First-principles data

compound  case  method  remark  result
amorphous gallium zinc oxide with an atomic Ga:Zn ratio of 5:1  O atom (bonded to 3 Ga; to 2 Ga without the defect; 2.51 Å from the defect) at an O vacancy (charge 0; the missing O was bonded to 3 Ga and 1 Zn; nearest metals Ga at 1.6 Å, Ga at 1.8 Å, Ga at 2.1 Å, Zn at 2.7 Å and Ga at 3.5 Å)  LAK on r2SCAN geometries  such values missed their lab check; a learned potential made the glass  NQCC C_Q for ¹⁷O -4.37 MHz
amorphous indium gallium oxide with an atomic In:Ga ratio of 2:1  O atom (bonded to 2 In and 1 Ga; 3.59 Å from the defect) at an O vacancy (charge 0; the missing O was bonded to 4 In; nearest metals In at 1.8 Å, In at 2.1 Å, In at 2.3 Å, In at 2.7 Å and Ga at 3.7 Å)  HSE06 on r2SCAN geometries  such values missed their lab check; a learned potential made the glass  NQCC C_Q for ¹⁷O 5.72 MHz
amorphous gallium zinc oxide with an atomic Ga:Zn ratio of 2:1  O atom (bonded to 1 Ga and 2 Zn at 1.84 to 1.96 Å), quenched, defect-free, sample ID 5  r2SCAN  such values missed their lab check; a learned potential made the glass  NQCC C_Q for ¹⁷O 3.61 MHz; quadrupolar asymmetry parameter ηQ 0.52
amorphous indium gallium oxide with an atomic In:Ga ratio of 3:1  O atom (bonded to 1 In and 2 Ga; 2.64 Å from the defect) at interstitial H (charge -1; as H on metal; nearest metals In at 1.8 Å, Ga at 2.1 Å, In at 2.7 Å, In at 2.9 Å and In at 3.3 Å)  LAK on r2SCAN geometries  such values missed their lab check; a learned potential made the glass; usually not the lowest form at this charge  NQCC C_Q for ¹⁷O 5.68 MHz